formula, space group, theory, theoretical band gap E_g [eV]
Ta3HfC4, #12, PBEsol, 0.00